Eu2RhSbO7 (Imma) / r²SCAN / plasma frequency: 0.76 eV / Fermi velocity v<sub>F</sub> (rms): 0.65 ×10⁵ m/s / product of resistivity and mean free path: 74.2 ×10⁻¹⁶ Ω m² / smallest principal plasma frequency: 0.42 eV / ħω_p (max): 1.16 eV / resistivity–mean free path product along the best axis: 37.3 ×10⁻¹⁶ Ω m²
rhombohedral BaBe<sub>2</sub>SnCl<sub>8</sub> (R-3) / r²SCAN / bandgap (r2SCAN, SOC not included): 4.18 eV
tetragonal K<sub>2</sub>Ca<sub>2</sub>AsP (P4mm) / r²SCAN+rVV10 shifted to the HSE06 gap / n<sub>⊥c</sub> (λ = 589 nm): 2.64 / refractive index n<sub>c</sub> at 589 nm: 2.60
monoclinic SbO<sub>2</sub>H<sub>5</sub>Cl<sub>6</sub> (C2/c) / r²SCAN+rVV10 / electron effective mass: 0.97 m0
trigonal BiAlOsO<sub>6</sub> (P312) / HSE / calculated minimum vertical gap between the valence and conduction bands: 0.91 eV
orthorhombic Ru<sub>3</sub>Ga<sub>2</sub>Ge (Cmmm) / r²SCAN / CIELAB lightness: 68 / CIE 1976 a* coordinate: -6 / CIELAB b*: -10 / chroma C*: 11
rhombohedral Li<sub>3</sub>SrTcN<sub>3</sub> (R-3) / r²SCAN / principal component of the electric field gradient at the lithium site: 0.127 ×10²¹ V/m² / quadrupole asymmetry parameter for lithium: 0.99 / magnitude of C<sub>Q</sub>(Li): 0.123 MHz / highest nuclear quadrupole resonance frequency of lithium: 0.071 MHz / principal component of the electric field gradient at the strontium site: -6.47 ×10²¹ V/m² / quadrupole asymmetry parameter for strontium: 0.00
tetragonal VCr<sub>2</sub>Ni<sub>9</sub> (P4/mmm) / r²SCAN / vanadium site moment: 0.17 μ_B / chromium site moment: 2.70 μ_B
rhombohedral Li<sub>8</sub>NpS<sub>6</sub> (R-3) / r²SCAN / effective density of states in the valence band at 300 K: 6.9e+20 per cm³ / splitting between the top valence band and the next same-spin band: 0.00 eV / absolute VBM↑–VBM↓ separation: 0.68 eV
tetragonal Sr<sub>2</sub>PdPt<sub>3</sub>In<sub>4</sub> (P-4m2) / r²SCAN / CIELAB lightness: 84 / CIE 1976 a* coordinate: -4 / CIELAB b*: 12 / chroma C*: 13
rhombohedral SrNiTi(PO<sub>4</sub>)<sub>3</sub> (R3) / r²SCAN+U / pressure derivative of the band gap: 126 meV/GPa / calculated bandgap volume deformation potential α<sub>V</sub>: -5.56 eV / calculated dE_g^dir/d ln V: -5.58 eV / log-log slope of magnetic moment versus volume: 2.78 / K: 44.1 GPa
FePt5As (P4/mmm) / r²SCAN / rigidity modulus: 74.8 GPa / elastic modulus: 201 GPa / Poisson's ratio ν: 0.35 / theoretical density: 16.8 g/cc / K: 217 GPa / A<sub>U</sub>: 0.45
monoclinic PtInGa<sub>4</sub> (P2<sub>1</sub>/m) / r²SCAN / ε<sub>2</sub> at 3 eV excluding the intraband (Drude) term: 14 / ε<sub>2</sub> at 5 eV excluding the intraband (Drude) term: 5.6
Mg2Rh3Bi (P-3m1) / r²SCAN / reflectance (λ = 450 nm): 49 % / reflectance (λ = 550 nm): 56 % / reflectance (λ = 633 nm): 54 % / reflectance (λ = 650 nm): 53 %
rhombohedral Sc<sub>4</sub>Ru<sub>2</sub>CuAl (R-3m) / r²SCAN / calculated energy gap: 0.00 eV
Dion–Jacobson RbSr<sub>2</sub>Ta<sub>3</sub>O<sub>10</sub> / r²SCAN / minimum Ta–O interatomic distance: 1.77 angstrom / minimum Sr–O interatomic distance: 2.61 angstrom / minimum Rb–O interatomic distance: 3.16 angstrom